DFT results

Ag4Zn2Si2Se3S5 (P1) was studied in hybrid DFT (HSE06) (remark: doubtful: it includes the strain energy of another functional's geometry), where its energy of mixing ΔE_mix (reference states: Ag2ZnSiS4 and Ag2ZnSiSe4, both in space group Pc) equals 0.817 meV/atom.